Tl2VCS (P-6m2), spins ferromagnetic by PW91 (remark: doubtful) → maximum site-projected spin moment 1.009 Bohr magnetons
monoclinic Cs2NaFe3F12 (cesium sodium iron fluoride) (C2/m) by PBE+U → maximum site-projected spin moment 4.420 Bohr magnetons